Computed values

Q: What does r2SCAN meta-GGA give for a neutral Zn-on-Cd antisite in ZnCd3Se4 (space group P-43m) (32-atom cell)?
A: The mean radial shift ⟨Δr⟩ of the defect's first neighbours (negative if inward) is -0.162 angstrom and the maximum atomic displacement in the host lattice is 0.162 angstrom.

Q: What does r2SCAN+D3(BJ) give for a neutral S vacancy (VS) (site 3 of 10) in Hf2ZrSn2S10 (space group Cm) (30 atoms per supercell)?
A: The mean radial shift ⟨Δr⟩ of the defect's first neighbours (negative if inward) is 0.407 angstrom and the maximum atomic displacement in the host lattice is 0.566 angstrom.

Task: estimate the r2SCAN meta-GGA result for a neutral Al vacancy (VAl) (4-fold site) in Ti2CoAl2 (space group I4mm) (25 atoms per supercell).
Answer: mean radial shift ⟨Δr⟩ of the defect's first neighbours (negative if inward) 0.004 angstrom and maximum atomic displacement in the host lattice 0.069 angstrom

Q: What does r2SCAN meta-GGA give for a neutral Tl vacancy (VTl) in OsTlCl6 (space group R-3m) (32 atoms per supercell)?
A: The mean radial shift ⟨Δr⟩ of the defect's first neighbours (negative if inward) is 0.039 angstrom and the maximum atomic displacement in the host lattice is 0.093 angstrom.

Q: What does r2SCAN meta-GGA give for a neutral Si vacancy (VSi) (site 2 of 2) in LaThPt4Si4 (space group C2/m) (30 atoms per supercell)?
A: The mean radial shift ⟨Δr⟩ of the defect's first neighbours (negative if inward) is 0.021 angstrom and the maximum atomic displacement in the host lattice is 0.242 angstrom.

Q: What does r2SCAN meta-GGA give for a neutral O vacancy (VO) (next to 1 Ag, 1 Pd and 2 Sc) in Sc3PdAg3O8 (space group C2/m) (30 atoms per supercell)?
A: The mean radial shift ⟨Δr⟩ of the defect's first neighbours (negative if inward) is 0.067 angstrom and the maximum atomic displacement in the host lattice is 1.496 angstrom.

Task: estimate the r2SCAN+rVV10 result for a neutral Se vacancy (VSe) (site 2 of 4) in Sn2PtS2Se4 (space group P3m1) (36 atoms per supercell).
Answer: mean radial shift ⟨Δr⟩ of the defect's first neighbours (negative if inward) 0.001 angstrom and maximum atomic displacement in the host lattice 0.587 angstrom

Task: estimate the r2SCAN meta-GGA result for a neutral As vacancy (VAs) (site 2 of 3) in ordered InP0.25As0.75 (space group Pmn21) (32 atoms per supercell).
Answer: mean radial shift ⟨Δr⟩ of the defect's first neighbours (negative if inward) -0.299 angstrom and maximum atomic displacement in the host lattice 0.499 angstrom

Task: estimate the r2SCAN meta-GGA result for a neutral Ge-on-Sn antisite (next to 2 Ge and 2 Si) in Si5Ge3Sn2 (space group Imm2) (30-atom cell).
Answer: mean radial shift ⟨Δr⟩ of the defect's first neighbours (negative if inward) -0.134 angstrom and maximum atomic displacement in the host lattice 0.135 angstrom

Q: What does r2SCAN meta-GGA give for a neutral Cu vacancy in FeCuBi2O6 (space group R3) (40-atom cell) (remark: not the ground state; doubtful)?
A: The mean radial shift ⟨Δr⟩ of the defect's first neighbours (negative if inward) is 0.146 angstrom and the maximum atomic displacement in the host lattice is 0.188 angstrom.

Task: estimate the HSE06 hybrid DFT result for a neutral S vacancy (VS) in ordered Mg0.5Cd0.5S0.5Te0.5 (space group Pmm2) (32 atoms per supercell).
Answer: mean radial shift ⟨Δr⟩ of the defect's first neighbours (negative if inward) -0.136 angstrom and maximum atomic displacement in the host lattice 0.718 angstrom

Q: What does r2SCAN meta-GGA give for a neutral Si vacancy (VSi) (8-fold site) in Co3Si2 (space group P-6m2) (30 atoms per supercell)?
A: The mean radial shift ⟨Δr⟩ of the defect's first neighbours (negative if inward) is 0.026 angstrom and the maximum atomic displacement in the host lattice is 0.323 angstrom.

Task: estimate the r2SCAN meta-GGA result for a neutral Sn vacancy in Ca5Au2Sn (space group Fmmm) (32-atom cell).
Answer: mean radial shift ⟨Δr⟩ of the defect's first neighbours (negative if inward) 0.058 angstrom and maximum atomic displacement in the host lattice 0.163 angstrom

Q: What does DFT (PBEsol) give for a neutral Co vacancy (VCo) (site 2 of 3) in Mn6Co5Pt (space group Immm) (24 atoms per supercell)?
A: The mean radial shift ⟨Δr⟩ of the defect's first neighbours (negative if inward) is -0.081 angstrom and the maximum atomic displacement in the host lattice is 0.094 angstrom.

Q: What does r2SCAN meta-GGA give for a neutral Pd vacancy in Ti4PdS8 (space group F-43m) (52-atom cell)?
A: The mean radial shift ⟨Δr⟩ of the defect's first neighbours (negative if inward) is -0.090 angstrom and the maximum atomic displacement in the host lattice is 0.090 angstrom.

Task: estimate the r2SCAN meta-GGA result for a neutral P vacancy (site 3 of 7) in In4Ga2AlP7 (space group R3m) (42-atom cell).
Answer: mean radial shift ⟨Δr⟩ of the defect's first neighbours (negative if inward) -0.234 angstrom and maximum atomic displacement in the host lattice 0.383 angstrom

Q: What does HSE06 hybrid DFT give for a neutral B vacancy (VB) in K2B2Se7 (space group P-1) (44 atoms per supercell)?
A: The mean radial shift ⟨Δr⟩ of the defect's first neighbours (negative if inward) is -0.084 angstrom and the maximum atomic displacement in the host lattice is 0.890 angstrom.

Q: What does r2SCAN meta-GGA give for a neutral O vacancy in HfZrO (space group P3m1) (27-atom cell)?
A: The mean radial shift ⟨Δr⟩ of the defect's first neighbours (negative if inward) is -0.001 angstrom and the maximum atomic displacement in the host lattice is 0.025 angstrom.

Q: What does r2SCAN meta-GGA give for a neutral In vacancy (VIn) in Ca3Mg3In2 (space group P-62m) (24 atoms per supercell)?
A: The mean radial shift ⟨Δr⟩ of the defect's first neighbours (negative if inward) is -0.024 angstrom and the maximum atomic displacement in the host lattice is 0.213 angstrom.

Q: What does r2SCAN meta-GGA give for a neutral Sc-on-Mo antisite in CaSc2MoO6 (space group R3) (40-atom cell)?
A: The mean radial shift ⟨Δr⟩ of the defect's first neighbours (negative if inward) is 0.067 angstrom and the maximum atomic displacement in the host lattice is 0.107 angstrom.

Task: estimate the r2SCAN meta-GGA result for a neutral Zr vacancy (VZr) in Zr2Ta3Ir (space group P63/mmc) (36 atoms per supercell).
Answer: mean radial shift ⟨Δr⟩ of the defect's first neighbours (negative if inward) -0.002 angstrom and maximum atomic displacement in the host lattice 0.045 angstrom

Task: estimate the r2SCAN meta-GGA result for neutral antisite P on the Ru sublattice (PRu) in TaRuP (space group Pnma) (24 atoms per supercell).
Answer: mean radial shift ⟨Δr⟩ of the defect's first neighbours (negative if inward) 0.185 angstrom and maximum atomic displacement in the host lattice 0.265 angstrom

Q: What does r2SCAN meta-GGA give for neutral antisite In on the Ga sublattice (InGa) in ordered InGaS1.5Se1.5 (space group C2) (30 atoms per supercell)?
A: The mean radial shift ⟨Δr⟩ of the defect's first neighbours (negative if inward) is 0.098 angstrom and the maximum atomic displacement in the host lattice is 0.138 angstrom.

Q: What does r2SCAN meta-GGA give for a neutral Mg vacancy in MgAu3Cu (space group C2/c) (30-atom cell)?
A: The mean radial shift ⟨Δr⟩ of the defect's first neighbours (negative if inward) is -0.056 angstrom and the maximum atomic displacement in the host lattice is 0.119 angstrom.